crystal & space group & system & functional & result \\
\hline
sodium nickel carbonophosphate & P2₁/m & at 300 K & r2SCAN+U & lattice thermal conductivity κl in the absence of isotopic disorder 2.3 W/(m·K); thermal diffusivity due to phonons 0.88 mm²/s; heat-capacity-weighted anharmonic linewidth (% of frequency) 3.5 \\
CuC4N2H4Cl2 & C2/m & at 300 K & r2SCAN+rVV10 & lattice thermal conductivity κl in the absence of isotopic disorder 2.4 W/(m·K); heat-capacity-weighted anharmonic linewidth (% of frequency) 2.5 \\